trigonal CaBa2Sb2 (P-3m1) / r²SCAN, of the electrons alone, at long wavelengths / birefringence 0.149 / refractive index 2.981
trigonal SrGe2Se3 (P-3m1) / r²SCAN, of the electrons alone, at long wavelengths / birefringence 0.689 / refractive index 3.670
KTlTe3 (Imm2) / r²SCAN, of the electrons alone, at long wavelengths / birefringence 1.965 / refractive index 3.785
Tl2Hg3S4 (C2/c) / r²SCAN, of the electrons alone, at long wavelengths / birefringence 0.255 / refractive index 2.890
K2ZnBr4 (P21) / r²SCAN, of the electrons alone, at long wavelengths / birefringence 0.009 / refractive index 1.675
triclinic ScPS4 (P-1) / r²SCAN, of the electrons alone / birefringence 0.465 / refractive index 2.331
monoclinic ZrCl4 (C2/m) / r²SCAN, of the electrons alone, at long wavelengths / birefringence 0.067 / refractive index 1.867
tetragonal Pb2BaF6 (I4/mmm) / HSE06, of the electrons alone, at long wavelengths / birefringence 0.017 / refractive index 1.649
CaPb3Br8 (Pm-3m) / r²SCAN, of the electrons alone / birefringence 0.000 / refractive index 2.171
tetragonal Bi2Pb5O4F8 (I4/mmm) / r²SCAN, of the electrons alone, at long wavelengths / birefringence 0.127 / refractive index 2.073
monoclinic ordered Hg0.25Cd0.75Se (C2/m) / r²SCAN, of the electrons alone, at long wavelengths / birefringence 0.672 / refractive index 2.791
monoclinic Ba2CsGeS4Cl (P2_1/c) / r²SCAN, of the electrons alone, at long wavelengths / birefringence 0.029 / refractive index 2.041
triclinic Ga2BaGeS6 (P1) / r²SCAN, of the electrons alone, at long wavelengths / birefringence 0.074 / refractive index 2.328
triclinic ordered KNaSe1.5S1.5 (P1) / r²SCAN, of the electrons alone, at long wavelengths / birefringence 0.838
jeppeite (K2Ti6O13) (C2/m) / HSE06, of the electrons alone, at long wavelengths / birefringence 0.216 / refractive index 2.084
monoclinic KGe5As5P2 (C2/m) / r²SCAN, of the electrons alone, at long wavelengths / birefringence 0.779 / refractive index 3.271